compound & space group & case & method & remark & result \\
\hline
Ga–Tc pair (neutral atoms, isolated) & - & lowest-energy spin-unrestricted solution found & scalar-relativistic Hartree-Fock & unlike r2SCAN's & N↑ − N↓ at 0.3 Å separation 0.00; N↑ − N↓ at 0.35 Å separation 2; N↑ − N↓ at 1.4 Å separation 4 \\
one Mn atom on free-standing monolayer 1H-MoSe2 with two Se vacancies, one in each face and as close as they can be & - & - & RPBE on r2SCAN+rVV10 geometries & the same calculation in r2SCAN+rVV10 missed its lab check & binding strength at the deepest site, measured from the isolated atom (positive if bound) 2.39 eV; energy of the lowest-energy site referenced to the adatom on the pristine sheet -2.22 eV \\
reaction of an adsorbed hydrogen atom with Pt(CH2CHCH2)* to yield CH3CHCH2* and an adsorbed platinum atom on the Si-terminated PtSi(011) facet (unit cell with b < a < c) & - & - & rev-vdW-DF2 & this method puts whole depositions too far uphill & reaction energy for separately adsorbed reactants and products 0.38 eV \\
monoclinic zirconium oxide & P21/c & H–H complex (H_i–H_i), charge +1, spin 1/2, about C1 symmetry, nucleus: Zr with 7 O at 2.05 to 2.29 Å, 3.32 Å from the atom with the most spin & r2SCAN on HSE06 geometries & hardly checked against measurements for such a metal; this charge is never the stable one; the orbital term is left out, and may be large; the isotropic part lacks core polarization; in a test radical the isotropic part was over 25% off the all-electron value & axial hyperfine parameter b of ⁹¹Zr (defined by A∥ = a + 2b) -1.28 MHz \\
monoclinic HfO2(-111) with hydroxyl coverages of 2.3 OH/nm² (terminal) and 2.3 OH/nm² (bridging) & - & reaction O-H* + Mo(NtBu)2(NMe2)2 → O-Mo(NtBu)2(NMe2)* + HNMe2 (first ligand exchange), slab model with a 1.31 nm² lateral cell & r2SCAN+rVV10 & - & ΔZPE_ads before reaction 0.08 eV; ΔZPE of reaction (separated reactants → separated products) 0.02 eV \\
cluster of 2 Ta atoms on the bare TaC(100) surface & - & lowest-lying isomer found, unreacted with the support & r2SCAN+rVV10 & this method missed its lab check & per-atom dissociation energy of the supported cluster into isolated adatoms 0.93 eV; E_(N−1) + E_1 − E_N (adsorbed clusters and isolated adatom) 1.87 eV; energy per metal atom referenced to the bulk phase of the metal 2.14 eV; average energy per atom needed to remove all atoms of the cluster from the surface to vacuum as free atoms 6.16 eV \\
amorphous SiO2 with 4.1 OH/nm² & - & band of the antisymmetric C-H stretch of CH3 bonded to Si (6 modes per cell) at the reacting site after the step O-H* + SiMe3(OEt) → O-SiMe3* + EtOH, computational cell 1.5 nm² in area & r2SCAN+rVV10 & such values missed their lab check in r2SCAN+rVV10; one small patch, and a learned potential made the glass; the product may have lower forms & harmonic vibrational frequency of the band's lowest mode 3093 cm^-1; maximum harmonic wavenumber among the band's modes 3114 cm^-1 \\
Ir(cyclo[C(CHCH3)CHCHCHCH])(chd)* dissociation on Ir(111) (forming Ir(chd)* + cyclo[C(CHCH3)CHCHCHCH]*) & - & chd: 1,3-cyclohexadiene & r2SCAN+rVV10//rev-vdW-DF2 & this method puts whole depositions too far uphill & reaction energy for separately adsorbed reactants and products -0.48 eV \\